Compound	Space group	Theory	Theoretical density [g/cm^3]	Mean NN distance [angstrom]	Unit cell dimension a [angstrom]	c-axis length [angstrom]	⟨d⟩ from the Pt site to its 10 NNs [angstrom]
tetragonal Sc₄PtAuAg₆	I4mm, no. 107	DFT-r2SCAN	9.212	2.841	4.980	17.72	2.888